{"formula": "Si0.5Ge0.5(100) (2×1), H-capped on every dimer atom, with 6.5 nm⁻² of extra O added", "case": "recoil ejection of O from the surface, O kicked along the outward surface normal, bonded by 1 O-Ge and 1 O-Si bonds, 1.23 Å beneath the topmost atom, 1.22 nm² supercell, T = 0 K", "xc": "r2SCAN molecular dynamics", "remark": "not checked against measurements", "estimated outward kinetic energy of the ejected O atom after a recoil of 11.4 eV [eV]": 0.08}